DFT results

## ZrSeTe (space group P1, triclinic)
rev-vdW-DF2 results
ΔHf: -1.12 eV/atom

## Hf4IrZn3 (space group Pmmm, orthorhombic)
LDA results
remark: doubtful: it includes the strain energy of another functional's geometry
ΔHf: -0.41 eV/atom

## Sr4AuAg3 (space group Pmm2, orthorhombic)
SCAN+rVV10 results
remark: doubtful: it includes the strain energy of another functional's geometry
ΔHf: -0.47 eV/atom

## cubic perovskite strontium metasilicate
MS2 results
ΔHf: -2.75 eV/atom
experiment: SrSiO3 (C2/c): formation enthalpy -1633.9 kJ/mol (298 K)

## HfTiZn4Al6 (space group I-42m, tetragonal)
PBEsol results
ΔHf: -0.12 eV/atom

## ScHf3C2Te2 (space group P3m1, trigonal)
WC results
remark: doubtful: it includes the strain energy of another functional's geometry
ΔHf: -0.93 eV/atom

## VNi (space group R-3m, rhombohedral)
HSE06 results
remark: doubtful: it includes the strain energy of another functional's geometry
ΔHf: 0.12 eV/atom

## CdGe2O2Cl2 (space group C2/m)
r²SCAN+rVV10 results
ΔHf: -1.23 eV/atom

## Pb2Sn2STe3 (space group P4mm, tetragonal)
PBEsol results
ΔHf: -0.31 eV/atom

## B20 CoSi (space group P213)
LDA results
remark: doubtful: it includes the strain energy of another functional's geometry
ΔHf: -0.79 eV/atom
experiment: formation enthalpy -100 kJ/mol, or -0.52 eV/atom (298 K)

## Ag2ScAlO4 (space group P2/m, monoclinic)
optB86b-vdW results
ΔHf: -2.28 eV/atom

## Ni7PtAl4 (space group Pm)
PBEsol results
ΔHf: -0.57 eV/atom

## HfTe (space group P63/mmc, hexagonal)
PBEsol results
ΔHf: -0.67 eV/atom

## PtCo4Ni3 (space group P3m1, trigonal)
LDA results
remark: doubtful: it includes the strain energy of another functional's geometry
ΔHf: 0.09 eV/atom

## Pb4SSe3 (space group Cmmm)
PBEsol results
ΔHf: -0.53 eV/atom

## Lu3Bi3Al2N (space group Fmm2, orthorhombic)
HSE06 results
ΔHf: -0.40 eV/atom